Simulation summary

We ran r2SCAN on AuAcNa$_2$O$_2$ [P$\bar{3}$m1] and found that its magnetic moment is 0.0 Bohr magnetons per atom. When BaCaMo2O8 [C2/c] is calculated with HSE06, the magnetic moment is 0.0 Bohr magnetons per atom. When beta-strontium disilicide is calculated with PBE, the magnetic moment is 0.0 Bohr magnetons per atom. When Cu$_2$ScLa$_2$ [P4/mbm] is calculated with PBE, the magnetic moment is 0.0 Bohr magnetons per atom. We ran r2SCAN on Ni$_6$Ge$_2$P [P$\bar{6}$2m] and found that its magnetic moment is 0.0 Bohr magnetons per atom. We ran r2SCAN+rVV10 on SrSe11O23 [Pm] and found that its magnetic moment is 0.0 Bohr magnetons per atom. When Sn4Sb3 [R-3m] is calculated with r2SCAN, the magnetic moment is 0.0 Bohr magnetons per atom. When TaNi$_2$Lu$_3$O$_9$ [Pna2$_1$] is calculated with r2SCAN+U, the magnetic moment is 0.0 Bohr magnetons per atom. When WTe$_2$ (tungsten telluride) [C2/m] is calculated with r2SCAN+rVV10, the magnetic moment is 0.0 Bohr magnetons per atom. We ran r2SCAN on Li$_7$Sb$_3$S$_{11}$ [P1] and found that its magnetic moment is 0.0 Bohr magnetons per atom. When CsMgPO4 [P21/c] is calculated with r2SCAN, the magnetic moment is 0.0 Bohr magnetons per atom. When Li$_2$C$_9$O$_3$ [P$\bar{6}$] is calculated with r2SCAN+rVV10, the magnetic moment is 0.0 Bohr magnetons per atom. We ran r2SCAN on MnRbO$_2$ [Pnma] and found that its magnetic moment is 1.0 Bohr magnetons per atom. When CuTiSiAs [P4/nmm] is calculated with r2SCAN+rVV10, the magnetic moment is 0.0 Bohr magnetons per atom. When Ni$_2$Y$_3$Ge$_3$Si [P$\bar{6}$2m] is calculated with r2SCAN, the magnetic moment is 0.0 Bohr magnetons per atom. When BaCo$_2$(PO$_4$)$_2$·H$_2$O [C2] is calculated with r2SCAN+U, the magnetic moment is 0.0 Bohr magnetons per atom. When Si$_3$ON$_3$H [P2$_1$] is calculated with r2SCAN, the magnetic moment is 0.0 Bohr magnetons per atom. We ran r2SCAN on Fe3TiO6 [R3] and found that its magnetic moment is 0.4 Bohr magnetons per atom. We ran HSEsol on Tl3SbS3 [R3m] and found that its magnetic moment is 0.0 Bohr magnetons per atom. We ran r2SCAN+rVV10 on BaNiO3-type barium zirconium selenide and found that its magnetic moment is 0.0 Bohr magnetons per atom. When TiRu2Zn [Fm-3m] is calculated with r2SCAN, the magnetic moment is 0.0 Bohr magnetons per atom. When Rb$_2$PbF$_6$ (rubidium hexafluoroplumbate) [P$\bar{3}$m1] is calculated with r2SCAN, the magnetic moment is 0.0 Bohr magnetons per atom. When V2Re3B3 [I4cm] is calculated with r2SCAN, the magnetic moment is 0.0 Bohr magnetons per atom. When NaTcO$_5$P [C2/c] is calculated with r2SCAN, the magnetic moment is 0.0 Bohr magnetons per atom. When FeOCl [Pmmn] is calculated with r2SCAN+U+rVV10, the magnetic moment is 0.0 Bohr magnetons per atom. When GaLuF$_6$ [Fm$\bar{3}$m] is calculated with r2SCAN, the magnetic moment is 0.0 Bohr magnetons per atom. We ran r2SCAN on Sn$_2$InCsS$_6$ [P$\bar{3}$1m] and found that its magnetic moment is 0.0 Bohr magnetons per atom. We ran PBE on Cs$_2$S$_3$ (dicesium trisulfide) [Cmc2$_1$] and found that its magnetic moment is 0.0 Bohr magnetons per atom. We ran r2SCAN on ZnCaSb [P$\bar{6}$m2] and found that its magnetic moment is 0.0 Bohr magnetons per atom. We ran r2SCAN+rVV10 on ZrCl$_2$ (zirconium dichloride) [Pnma] and found that its magnetic moment is 0.0 Bohr magnetons per atom. When Bi$_2$Au$_3$K$_3$ [Cmce] is calculated with r2SCAN+rVV10, the magnetic moment is 0.0 Bohr magnetons per atom. We ran r2SCAN+rVV10 on ScSO$_4$Cl [C2/c] and found that its magnetic moment is 0.0 Bohr magnetons per atom.